Computed values

DFT (LDA) gives a free-standing 2D crystal of MoReS3Te (Pm) (1-layer slab) (remark: doubtful) a work function φ of 4.13 eV.

rev-vdW-DF2 gives the (10-10) surface of Pt2Ga2Al (P-3m1) (11.0 Å film) a work function φ of 5.05 eV.